First-principles data

We ran PBEsol (partly with r2SCAN force constants) + T-matrix and Boltzmann transport on C on Al's site in α-Al2O3 [R-3c] (neutral, 1 unpaired electron, C relaxed off the site, 1e20 defects/cm³, averaged over directions) (remark: the same calculation in r2SCAN missed its lab check; leaves out scattering by the defect's spin or reorientation) and found that its κ_lat at 300 K with boundary scattering (L = 20 nm) is 10.7 W/(m K), its κ_lat at 300 K with boundary scattering (L = 100 nm) is 17.4 W/(m K) and its κ_lat at 300 K with boundary scattering (L = 1000 nm) is 25.7 W/(m K).

We ran r2SCAN + T-matrix and Boltzmann transport on substitutional Cu on the Si site (Cu_Si) in 3C-SiC (1×10^20 uncharged defects per cm³, each with 3 unpaired electrons) (remark: this method missed its lab check; leaves out scattering by the defect's spin or reorientation; may not be converged in the phonon mesh) and found that its lattice thermal conductivity at 300 K with defect scattering from the mass difference only is 294 W/(m K) and its lattice thermal conductivity at 300 K with defect scattering from force-constant changes only is 312 W/(m K).

When H on O's site in ZnInGaO4 [R3m] (ordered model, (1 Ga + 3 Zn)-coordinated O site, charge +1, no free-carrier scattering, 1e20 defects/cm³, averaged over directions) is calculated with PBEsol (partly with r2SCAN force constants) + T-matrix and Boltzmann transport (remark: the same calculation in r2SCAN missed its lab check on dopants that give free carriers; the defect's scattering is probably a little low; the real, disordered material conducts heat much less well), the lattice thermal conductivity at 300 K with defect scattering from force-constant changes only is 19.3 W/(m K).

We ran PBEsol (partly with r2SCAN force constants) + T-matrix and Boltzmann transport on substitutional Ti on the Al site (Ti_Al) in AlN (charge +1, defect conc. 1E20 cm-3, w/o free-carrier scattering) (remark: the same calculation in r2SCAN missed its lab check on dopants that give free carriers; the defect's scattering is probably a little low) and found that its 300 K lattice thermal conductivity k⊥c is 216 W/(m K) and its lattice contribution to the thermal conductivity in the c direction at 300 K is 198 W/(m K).

When Bi on In's site in zinc-blende InP [F-43m] (neutral, 1e20 defects/cm³) is calculated with r2SCAN + T-matrix and Boltzmann transport (remark: this method missed its lab check), the κ_lat at 300 K with boundary scattering (L = 20 nm) is 3.57 W/(m K), the κ_lat at 300 K with boundary scattering (L = 100 nm) is 7.18 W/(m K) and the κ_lat at 300 K with boundary scattering (L = 1000 nm) is 12.1 W/(m K).

When Cu on C's site in C [Fd-3m] (neutral, 3 unpaired electrons) is calculated with r2SCAN + T-matrix and Boltzmann transport (remark: this method missed its lab check; leaves out scattering by the defect's spin or reorientation), the lattice thermal conductivity (LTC) with 1 × 10^17 defects/cm^3 at T = 300 K is 2320 W/(m K), the phononic thermal conductivity at 300 K with 1 × 10¹⁸ defects per cubic centimeter is 2180 W/(m K), the κ_lat(300 K) at a defect concentration of 1×10¹⁹ cm⁻³ is 1570 W/(m K) and the 300 K lattice thermal conductivity at a defect density of 1E20 cm-3 is 589 W/(m K).

We ran HSE06 (partly with r2SCAN force constants) + T-matrix and Boltzmann transport on Mg on a lattice site (Mg_Si) in Si (charge -2, defect conc. 1E20 cm-3, w/o free-carrier scattering) (remark: the same calculation in r2SCAN missed its lab check on dopants that give free carriers) and found that its κ_lat at 300 K with boundary scattering (L = 20 nm) is 13.2 W/(m K), its κ_lat at 300 K with boundary scattering (L = 100 nm) is 25.9 W/(m K) and its κ_lat at 300 K with boundary scattering (L = 1000 nm) is 44.8 W/(m K).

We ran r2SCAN + T-matrix and Boltzmann transport on Y on Si's site in β-Si3N4 [P63/m] (charge -1, no free-carrier scattering, 1e20 defects/cm³, averaged over directions) (remark: this method missed its lab check on dopants that give free carriers; this method makes the pure crystal's conductivity far too high) and found that its lattice thermal conductivity at 300 K with defect scattering from the mass difference only is 105 W/(m K).

When substitutional Bi on the Ge site (Bi_Ge) in zinc blende GeSi [F-43m] (ordered structure, +1 charge state, electron-phonon scattering neglected) is calculated with r2SCAN + T-matrix and Boltzmann transport (remark: this method missed its lab check on dopants that give free carriers; the real, disordered material conducts heat much less well), the lattice thermal conductivity (LTC) with 1 × 10^17 defects/cm^3 at T = 300 K is 126 W/(m K), the phononic thermal conductivity at 300 K with 1 × 10¹⁸ defects per cubic centimeter is 115 W/(m K), the κ_lat(300 K) at a defect concentration of 1×10¹⁹ cm⁻³ is 85.0 W/(m K), the 300 K lattice thermal conductivity at a defect density of 1E20 cm-3 is 42.2 W/(m K) and the lattice part of the thermal conductivity at 300 K with 1 × 10²¹ defects per cm³ is 14.4 W/(m K).

We ran PBEsol (partly with r2SCAN force constants) + T-matrix and Boltzmann transport on Ge on Ga's site in beta-Ga2O3 [C2/m] (tetrahedral Ga site, charge +1, no free-carrier scattering, 1e20 defects/cm³, averaged over directions) (remark: the same calculation in r2SCAN missed its lab check on dopants that give free carriers) and found that its lattice thermal conductivity at 300 K with defect scattering from the mass difference only is 17.0 W/(m K).

When substitutional Br on the N site (Br_N) in GaN (q = +2, defect density 1×10²⁰ cm⁻³, without phonon-carrier scattering, orientational average) is calculated with r2SCAN + T-matrix and Boltzmann transport (remark: this method missed its lab check on dopants that give free carriers; the defect's scattering is probably a little low), the κ_lat at 300 K with boundary scattering (L = 20 nm) is 14.6 W/(m K), the κ_lat at 300 K with boundary scattering (L = 100 nm) is 28.7 W/(m K) and the κ_lat at 300 K with boundary scattering (L = 1000 nm) is 51.1 W/(m K).